Simulation summary

1. reaction Pt(MeCp)* + O* → Pt* + cyclo[C(CH3)(O)CHCHCHCH]* on Pt(111): optB88-vdW//rev-vdW-DF2 (remark: this method puts whole depositions too far uphill) energy of reaction with all species adsorbed separately 0.39 eV
2. hydroxylated rutile SnO2(110) with 4.7 on-top OH and 4.7 bridging OH per square nanometre, reaction O-H* + Sn(NEtMe)4 → O-Sn(NEtMe)3* + HNEtMe (first ligand exchange), 1.29 nm² cell: RPBE//r²SCAN+rVV10 (remark: not checked against measurements; sensitive to the slab's thickness) reaction energy ΔE, separated reactants → separated products, at the most favorable site found 0.17 eV
3. amorphous Si40C44H60 (SiC:H, [H] = 42 at.%), reaction Si-Si + HBr → Si-Br + H-Si of one molecule with one Si-Si bond, at one 2.39 Å bond picked as typical, with the attacked Si bonded to 1 H, 2 C and 1 Si, and the leaving Si to 2 C and 2 Si at angles of 95°, 115° and 130° to the bond: PBE0-D3(BJ) on r²SCAN+rVV10 geometries (remark: the same calculation in r2SCAN+rVV10 missed its lab check on reaction energies; the glass is a bond-switching model) E(product) − E(empty glass) − E(free molecule) 1.03 eV
4. AlI2* + CuI* → AlI3* + Cu* over Al/Cu-terminated η2-CuAl(001), axes labelled so that b < c < a: optB88-vdW//rev-vdW-DF2 (remark: this method puts whole depositions too far uphill) energy of reaction with all species adsorbed separately 0.29 eV
5. non-crystalline Si2N2O with functional groups at areal densities of 1.7 nm⁻² (NH2), 3.4 nm⁻² (OH) and 3.4 nm⁻² (NH), etch step (*NH)(*O)SiF2 + HF(g) + HF(g) → (*NH)SiF3 + *OH + HF(g) (HF breaking the Si-O back bond, with a second HF as the proton's relay; once the site has reacted with 1 HF), at the Si that starts bonded to F at 1.58, F at 1.60, O at 1.62 and N at 1.68 Å, whose 1.62 Å bond breaks, 1.18 nm² cell: HSE06-D3(BJ)//r²SCAN+rVV10 (remark: not checked against measurements; its edge-sharing tetrahedra may be unusually reactive; one patch of a glass that a learned potential made; one site of one small amorphous model; the surface is metastable, as it has a lower form) E(separated products) − E(separated reactants) -0.35 eV, adsorbed product complex energy with respect to the isolated reactants -0.97 eV
6. dissociation of adsorbed SiH4 into SiH3* and H* on Ni-terminated δ-Ni2Si(100) (lattice parameters b < a < c) bearing 13.4 Si atoms per nm², 1.05 nm² cell: r²SCAN+rVV10//rev-vdW-DF2 (remark: not checked against measurements; the surface itself rearranges) energy of reaction with all species adsorbed separately -1.83 eV
7. reaction Cu(CH3)* + H* → Cu* + CH4* on Al/Cu-terminated θ-CuAl2(101): rev-vdW-DF2 (remark: this method puts whole depositions too far uphill) energy of reaction with all species adsorbed separately -0.40 eV
8. the reaction CH3N(CH3)CH2CH* → CH3N(CH3)CHCH* + H* on Al-terminated NiAl(100): optB88-vdW//rev-vdW-DF2 (remark: not checked against measurements) energy of reaction with all species adsorbed separately -0.42 eV